Simulation summary

Within PBEsol, trigonal Li2HfN2 (No. 164) is found to have a highest hole effective mass in any crystal direction of 3.16 m0, a DOS effective mass md* for holes of 1.34 m0, a separation ΔE between the top valence band and the next lower band at the hole band edge of 0.00 eV and a smallest separation ΔE_min to the next band for near-edge hole states of 0.00 eV.
Within r2SCAN+rVV10, rhombohedral KSnSb (No. 160) is found to have a highest hole effective mass in any crystal direction of 1.87 m0, a separation ΔE between the top valence band and the next lower band at the hole band edge of 0.73 eV, a minimum CB to CB+1 separation ΔE_min around the CBM of 1.42 eV, a smallest separation ΔE_min to the next band for near-edge hole states of 0.56 eV, a heavier-carrier mean m* of 0.34 m0 and a contrast in directionality between electrons and holes of 20.4.
Within r²SCAN, monoclinic TeSe5 (No. 5) is found to have a highest hole effective mass in any crystal direction of 0.42 m0, a separation ΔE between the top valence band and the next lower band at the hole band edge of 0.41 eV, a minimum CB to CB+1 separation ΔE_min around the CBM of 1.46 eV, a smallest separation ΔE_min to the next band for near-edge hole states of 0.03 eV, a larger of mean me* and mean mh* at the r²SCAN level of 0.30 m0 and an electron–hole directional contrast (r2SCAN) of 1.2.
trigonal Zn2P2Se6 (No. 162) was studied in r2SCAN+rVV10, where its highest hole effective mass in any crystal direction equals 1.84 m0, its separation ΔE between the top valence band and the next lower band at the hole band edge equals 0.80 eV, its minimum CB to CB+1 separation ΔE_min around the CBM equals 1.02 eV, its smallest separation ΔE_min to the next band for near-edge hole states equals 0.55 eV, its splitting between the spin-up and spin-down conduction band minima equals 0.00 eV and its magnitude of the exchange splitting of the valence band edge equals 0.00 eV.
Within r²SCAN, petedunnite (CaZnSi2O6) (C2/c) is found to have a highest hole effective mass in any crystal direction of 6.90 m0, a separation ΔE between the top valence band and the next lower band at the hole band edge of 0.16 eV, a minimum CB to CB+1 separation ΔE_min around the CBM of 2.21 eV, a smallest separation ΔE_min to the next band for near-edge hole states of 0.00 eV, a splitting between the spin-up and spin-down conduction band minima of 0.00 eV and a magnitude of the exchange splitting of the valence band edge of 0.00 eV.
Within r2SCAN+rVV10, cubic Cs2PbHgBr6 (No. 225) is found to have a highest hole effective mass in any crystal direction of 0.45 m0, a separation ΔE between the top valence band and the next lower band at the hole band edge of 1.07 eV, a minimum CB to CB+1 separation ΔE_min around the CBM of 3.59 eV and a smallest separation ΔE_min to the next band for near-edge hole states of 0.97 eV.
LiZnPS4 (I-4) was studied in r²SCAN, where its highest hole effective mass in any crystal direction equals 1.28 m0, its separation ΔE between the top valence band and the next lower band at the hole band edge equals 0.73 eV, its minimum CB to CB+1 separation ΔE_min around the CBM equals 1.11 eV and its smallest separation ΔE_min to the next band for near-edge hole states equals 0.53 eV.
monoclinic TeO2 (No. 14) was studied in r²SCAN, where its highest hole effective mass in any crystal direction equals 3.74 m0, its separation ΔE between the top valence band and the next lower band at the hole band edge equals 0.36 eV, its minimum CB to CB+1 separation ΔE_min around the CBM equals 0.42 eV, its smallest separation ΔE_min to the next band for near-edge hole states equals 0.18 eV and its r2SCAN-calculated average conduction-band effective mass parallel to the layers equals 0.55 m0.
Within r2SCAN+rVV10, trigonal AgPt2Se3 (No. 164) is found to have a highest hole effective mass in any crystal direction of 1.04 m0, a separation ΔE between the top valence band and the next lower band at the hole band edge of 0.54 eV, a minimum CB to CB+1 separation ΔE_min around the CBM of 1.24 eV, a smallest separation ΔE_min to the next band for near-edge hole states of 0.19 eV, a heavier-carrier mean m* of 0.85 m0 and a contrast in directionality between electrons and holes of 2.0.
Within r2SCAN+rVV10, 1T-Lu2CCl2 (No. 164) is found to have a highest hole effective mass in any crystal direction of 44.75 m0, a separation ΔE between the top valence band and the next lower band at the hole band edge of 0.00 eV, a minimum CB to CB+1 separation ΔE_min around the CBM of 3.58 eV, a smallest separation ΔE_min to the next band for near-edge hole states of 0.00 eV, a splitting between the spin-up and spin-down conduction band minima of 0.00 eV and a magnitude of the exchange splitting of the valence band edge of 0.00 eV.
Within r²SCAN, PbBr2 (P-3m1) is found to have a highest hole effective mass in any crystal direction of 0.96 m0, a DOS effective mass md* for holes of 1.47 m0, a separation ΔE between the top valence band and the next lower band at the hole band edge of 0.91 eV and a smallest separation ΔE_min to the next band for near-edge hole states of 0.81 eV.
monoclinic RbICl4 (No. 15) was studied in r2SCAN+rVV10, where its highest hole effective mass in any crystal direction equals 4.65 m0, its separation ΔE between the top valence band and the next lower band at the hole band edge equals 0.32 eV, its minimum CB to CB+1 separation ΔE_min around the CBM equals 0.02 eV, its smallest separation ΔE_min to the next band for near-edge hole states equals 0.04 eV, its splitting between the spin-up and spin-down conduction band minima equals 0.00 eV and its magnitude of the exchange splitting of the valence band edge equals 0.00 eV.